Simulation summary

Formula & Space group & Case & Functional & Result \\
\hline
SnZn2GeO6 & #146 & - & r²SCAN & energy of formation -1.71 eV/atom \\
wurtzite gallium arsenide & #186 & (0001) biaxial strain, ε = +1.5% & GFN1-xTB (tight binding) & energy relative to the unstrained cell 4.056 meV/atom; mean in-plane stress, positive in tension 1.756 GPa \\
WTi & #65 & under uniaxial strain of +3.6% in the [001] direction, other dimensions fixed & r²SCAN & density of states within about 0.2 eV of the Fermi level 1.391 states/eV per atom; mean Fermi velocity 3.880 10⁵ m/s \\
SiSn & P-3m1 & - & MS2 & volume 26.8 Å³/atom \\